[HSE06 ΔSCF on r2SCAN geometries] monoclinic hafnium oxide, O_i defect, charge -2, atom: O with 3 Hf at 2.07 to 2.17 Å and 5 O at 2.34 to 2.60 Å, part of the defect (remark: such values missed their lab check): ΔEB(O 1s) relative to the perfect-crystal O site average = -1.56 eV
[HSE06 ΔSCF on r2SCAN geometries] In-Ga-Zn oxide (amorphous, 4:2:3 metal atomic ratio), O atom (neighbours Ga at 1.83 Å (which has 4 O), Zn at 2.11 Å (5 O), In at 2.18 Å (5 O), In at 2.32 Å (5 O); 3.04 Å from the defect) at an O vacancy holding one H (charge -1; as H on metal; the missing O was bonded to 2 In and 1 Zn; nearest metals In at 1.7 Å, In at 2.1 Å, Zn at 2.1 Å, In at 3.4 Å and In at 3.5 Å) (remark: not checked against measurements; a learned potential made the glass; metals trap two of the electrons, and in HSE06 such forms are almost never as stable as charge +1; without the cell's charged background, about 0.2 eV higher per unit of positive charge): ΔEB(O 1s) with respect to the pristine-film O average = -0.23 eV
[HSE06 ΔSCF on r2SCAN geometries] In-Ga-Zn oxide (amorphous, 3:1:2 metal atomic ratio), O atom (of a hydroxyl; neighbours Zn at 2.14 Å (which has 5 O), In at 2.15 Å (6 O), In at 2.57 Å (6 O); H at 0.979 Å; 0.98 Å from the defect) at interstitial H (charge +1; as a hydroxyl; nearest metals Zn at 2.4 Å, In at 2.5 Å, In at 2.7 Å, Ga at 3.0 Å and In at 3.0 Å) (remark: a learned potential made the glass; without the cell's charged background, about 0.2 eV higher per unit of positive charge): ΔEB(O 1s) with respect to the pristine-film O average = 0.87 eV
[r2SCAN ΔSCF] monoclinic zirconia, N_O-H_i complex, charge +2, on the O site with 3 Zr at 2.05 to 2.16 Å, atom: O with 1 N at 1.48 Å and 3 Zr at 2.23 to 2.28 Å, 1.5 Å from the defect (remark: such values missed their lab check): O 1s BE shift referenced to the same crystallographic site in the pristine host = 2.85 eV, ΔEB(O 1s) relative to the perfect-crystal O site average = 2.63 eV, O 1s BE shift due to initial-state effects, relative to the same lattice site in the pristine bulk = 2.63 eV, core-hole screening component of the oxygen 1s XPS chemical shift vs. the same crystallographic site in the defect-free crystal = 0.22 eV
[HSE06 ΔSCF] amorphous SiO2 on rutile SnO2(101), O atom (bonded to 2 Si at 1.62 to 1.63 Å with an angle of 152°; 5.0 Å into the amorphous SiO2 from the interface) in a stack (remark: atoms' shifts narrowly missed their lab check; one small model of the interface; includes this model's interface dipole): core-level O 1s binding-energy shift (relative to the mean line inside the rutile SnO2) = 1.19 eV
[r2SCAN ΔSCF] InGaZnO4 [P2/m], Mg on Zn's site next to a vacancy of Ga, Ga and Zn ordered in rows, charge -3, atom: O with 1 Ga at 1.79 Å, 1 Zn at 1.88 Å and 1 Mg at 1.99 Å, 2.0 Å from the defect (remark: such values missed their lab check): O 1s BE shift referenced to the same crystallographic site in the pristine host = -2.14 eV, ΔEB(O 1s) relative to the perfect-crystal O site average = -1.88 eV, O 1s BE shift due to initial-state effects, relative to the same lattice site in the pristine bulk = -2.37 eV, core-hole screening component of the oxygen 1s XPS chemical shift vs. the same crystallographic site in the defect-free crystal = 0.23 eV
[HSE06 ΔSCF] (001)Si/SiO2 structure (model no. 2), O atom (bonded to 1 H at 0.96 Å and 1 Si at 1.61 Å with an angle of 124°; 3.3 Å into the amorphous SiO2 from the interface) in a stack (remark: atoms' shifts narrowly missed their lab check; one small model of the interface): core-level shift (CLS) of O 1s from its mean binding energy at interior sites of the amorphous SiO2 = -0.13 eV
[HSE06 ΔSCF on r2SCAN+rVV10 geometries] α-cristobalite SiO2(101) with 4.9 single silanols per nm², O atom (in C4H10AlO4; bonded to C and Al; accepting an H bond from O) of the adsorbed product of the step O-AlMe(OiPr)* + O3 → O-AlMe(OCMe2-OOOH)* (earlier: AlMe2(OiPr) monomer binds at O-H and loses Me as CH4), coverage 0.61 per nm² (remark: not checked against measurements; the product may have lower forms): O 1s core-electron binding energy shift (ΔCEBE) from O bonded to both C and Al in an isolated (CH3)2AlOCH(CH3)2 molecule = 0.26 eV
[HSE06 ΔSCF on r2SCAN+rVV10 geometries] La2O3(0001) (hexagonal, hydroxylated, 10.0 OH/nm²), surface O atom (bonded to H and 2 La, and to Hf of the adsorbate; donating an H bond to O; 0.1 Å above the adsorbate-free surface's top heavy atom; one of 2 alike) beside the adsorbed product of the step O-H* + HfCl4 → O-HfCl3* + HCl, areal coverage of 0.83 per square nanometer (remark: its lab check passed, but had no case like this; one of several forms of this termination; the surface is metastable, as it has a lower form; the substrate's O line converged slowly; the product may have lower forms; a little less sure, as it converged slowly): O 1s CLS relative to the substrate component = 2.73 eV
[r2SCAN ΔSCF] 4H-silicon carbide [P63mc], O_C-P_Si complex, 4H polytype, charge +1, on the Si site with 4 C at 1.88 to 1.89 Å and the C site with 4 Si at 1.88 to 1.90 Å, atom: O with 3 Si at 1.78 to 1.82 Å, part of the defect (remark: such values missed their lab check): O 1s XPS chemical shift vs. O on the C site (q = +2) = -1.25 eV, O 1s BE shift due to initial-state effects, relative to the O-on-C defect at q = +2 = -1.81 eV, final-state contribution to the O 1s core-level shift relative to O on the C site in charge state +2 = 0.56 eV
[PBEsol ΔSCF on HSE06 geometries] SiO2/Si0.75Ge0.25(001) strained to Si, O atom (bonded to 2 Si at 1.63 to 1.64 Å with an angle of 146°; 2.6 Å from the defect's centre; 4.5 Å into the amorphous SiO2 from the interface) at an O vacancy (charge 0; 3.0 Å into the amorphous SiO2 from the interface) in a stack (remark: atoms' shifts narrowly missed their lab check; one small model of the interface; the alloy is an ordered stand-in): defect-induced shift in the O 1s binding energy of the same atom = -0.29 eV, O 1s initial-state shift referenced to the same atom without the defect = -0.04 eV, final-state relaxation contribution to the O 1s BE shift vs. the same atom with no defect = -0.25 eV
[r2SCAN ΔSCF] In-Ga-Zn oxide (amorphous, 2:1:2 metal atomic ratio), O atom (neighbours Ga at 1.97 Å (which has 3 O), Zn at 2.01 Å (4 O), In at 2.15 Å (4 O), In at 2.32 Å (6 O); 2.5 Å from the defect) at an O vacancy (charge 0; the missing O was bonded to 1 In, 1 Ga and 1 Zn; nearest metals Ga at 1.5 Å, Zn at 1.6 Å, In at 2.2 Å, Zn at 3.3 Å and Zn at 3.4 Å) (remark: not checked against measurements; a learned potential made the glass): ΔEB(O 1s) with respect to the pristine-film O average = 0.13 eV
[PBEsol ΔSCF on HSE06 geometries] bilayer of a-Al2O3 on top of a-InGaZn4O7, O atom (bonded to 2 Al at 1.73 to 1.78 Å and 1 Zn at 2.10 Å; 2.6 Å from the defect's centre; 0.2 Å into the amorphous InGaZn4O7 from the interface) at C on O's site with added H (charge -1; 1.6 Å into the amorphous InGaZn4O7 from the interface) in a stack (remark: atoms' shifts narrowly missed their lab check; one small model of the interface; a lower structure may be missing): O 1s core-level shift with respect to the mean binding energy in the interior of a-InGaZn4O7 without the defect = -0.26 eV, O 1s binding energy shift due to initial-state effects, relative to the line averaged over the interior of the amorphous InGaZn4O7 before the defect is introduced = -1.22 eV, core-hole screening part of the oxygen 1s XPS peak shift from the mean position inside the defect-free amorphous InGaZn4O7 layer = 0.96 eV
[r2SCAN ΔSCF on HSE06 geometries] GaN/SiO2 heterostructure formed on the polar surfaces of GaN, O atom (bonded to 1 Si at 1.59 Å and 1 Ga at 1.78 Å with an angle of 131°; 1.5 Å into the amorphous SiO2 from the interface at the N face (000-1) of GaN) in a stack (remark: atoms' shifts narrowly missed their lab check; one small model of the interface): core-level shift (CLS) of O 1s from its mean binding energy at interior sites of the amorphous SiO2 = -1.25 eV
[PBEsol ΔSCF on HSE06 geometries] bilayer of a-HfO2 on top of a-SiO2, O atom (bonded to 3 Hf at 2.02 to 2.08 Å; 1.3 Å into the amorphous HfO2 from the interface) in a stack (remark: atoms' shifts narrowly missed their lab check; one small model of the interface): core-level shift (CLS) of O 1s from its mean binding energy at interior sites of the amorphous HfO2 = 0.02 eV, initial-state ΔBE(O 1s) vs. mean line in the a-HfO2 interior = -0.16 eV, core-hole screening contribution to the O 1s shift with respect to the average line in the interior of the amorphous HfO2 = 0.18 eV
[HSE06 ΔSCF on r2SCAN geometries] In-Ga-Zn oxide (amorphous, 2:1:1 metal atomic ratio), O atom (neighbours In at 2.05 Å (which has 5 O), In at 2.15 Å (5 O), Zn at 2.20 Å (4 O), In at 2.23 Å (6 O); 2.61 Å from the defect) at interstitial H (charge -1; as H on metal; nearest metals Zn at 1.7 Å, In at 1.9 Å, In at 2.6 Å, Zn at 2.7 Å and In at 3.0 Å) (remark: not checked against measurements; a learned potential made the glass; usually not the lowest form at this charge; without the cell's charged background, about 0.2 eV higher per unit of positive charge): ΔEB(O 1s) with respect to the pristine-film O average = -0.47 eV